Computed values

Formula & Symmetry & System & Functional & Mean radial shift ⟨Δr⟩ of the defect's first neighbours (negative if inward) [Å] & Largest displacement magnitude among host-lattice atoms [Å] \\
\hline
Cs2NbCl4I2 & I4/mmm & neutral Nb vacancy, 36-atom cell & r²SCAN & 0.487 & 0.487 \\
α-potassium tetrabromozincate & - & neutral $\mathrm{V_{K}}$ (site 2 of 2), 28-atom host supercell & GGA-PBEsol & 0.030 & 0.418 \\
KInTe2 & I4/mcm & neutral Te-on-In antisite, 32-atom cell & r²SCAN & 0.218 & 0.259 \\
cubic intermetallic LiTaIrAl & F$\bar{4}$3m & neutral $\mathrm{V_{Ta}}$, 32-atom host supercell & r²SCAN & -0.330 & 0.767 \\